r²SCAN gives the (101) surface of Cd2Nb2O7 (space group I-42d) a surface energy σ of 1.70 J/m².

HSE06+D3 predicts that YIn3N4 (space group I-42m) has a formation enthalpy of -0.40 eV atom⁻¹.

r²SCAN predicts that BeMoN2 (space group P63mc, No. 186) has a shear modulus of 186 GPa and a Young's modulus of elasticity of 460 GPa.

r2SCAN+U predicts that the (100) surface plane of CuBeO2 (space group P42/mmc, No. 131) (remark: may be polar) has a surface energy σ of 1.55 J/m².

r²SCAN predicts that La2Hf3Nb2N7 (space group Pm, No. 6) has a formation enthalpy of -1.61 eV atom⁻¹.

As measured, NbCl5 (C2/m) has a band gap of 2.7 eV. HSE06 gives NbCl5 (space group C2/m) a calculated band-gap energy of 3.30 eV.

r²SCAN gives an isolated Cu solute atom in Ti2V4C5 (space group P3112, No. 151) a Cu solution energy E_sol of 3.34 eV, a solution enthalpy ΔH_sol of Cu at the solid solubility limit of 3.34 eV, a Cu impurity relaxation volume Ω_rel of 2.0 Å³ and a change in heat of solution ΔH_sol on going from the elemental reference to saturation of 0.00 eV.

a learned potential (on structures that it relaxed and DFT didn't) predicts that CdZnO2 (space group I-42d) (ion: O, by: vacancy, directions: 3) has a 3D percolation barrier for oxygen vacancy hopping, computed with a machine-learning force field (MLFF) of 0.89 eV.

r²SCAN gives TaWFeCoGeSi (space group P1, No. 1) an incompressibility of 226 GPa.

harmonic phonons in HSE06 (as a correction to r2SCAN's) predicts that Li2BaHfS4 (space group I-42m, No. 121) has a lowest ω_opt(Γ) from HSE06 (< 0 if imaginary) of 83 cm^-1, a highest Γ-point phonon frequency without LO-TO splitting (HSE06) of 372 cm^-1, a lowest phonon frequency at cell-doubling wavevectors (HSE06, negative if imaginary) of 52 cm^-1, a wavenumber of the largest imaginary mode at the HSE06 level (written as negative, 0 if absent) of 0 cm^-1, a maximum phonon frequency (HSE06) of 412 cm^-1 and a mean phonon wavenumber at the HSE06 level of 200 cm^-1.

r²SCAN gives KV6Si8O24 (space group C2/m, No. 12) a mean atomic volume of 11.9 Å3/atom.

r²SCAN predicts that Mg3Sc2GeS4 (space group C2/m, No. 12) has a net magnetic moment μ of 0.00 Bohr magnetons per atom.

r2SCAN+rVV10 gives a neutral Se vacancy (VSe) in AlGeSe (space group P-3m1, No. 164) a M_tot(with vacancy) − M_tot(pristine) of 0.00 Bohr magnetons.

DD-r2SCANH with spin-orbit coupling gives Cu3TaSe2S2 (space group F-43m, No. 216) a bandgap difference (lowest direct − fundamental, DD-r2SCANH) of 0.22 eV.

r²SCAN gives SrMnTeO6 (space group P312, No. 149) a ρ_calc of 5.02 g/cc, a signed distance to the hull of all other phases (positive above) of -68 meV/atom and an atomisation energy per atom of 4.75 eV atom⁻¹.

r2SCAN+rVV10 gives ordered Ac2Te0.5Se0.5S2 (space group P2/m, No. 10) a ρ_calc of 6.47 g/cc, a signed distance to the hull of all other phases (positive above) of 20 meV/atom and an atomisation energy per atom of 5.71 eV atom⁻¹.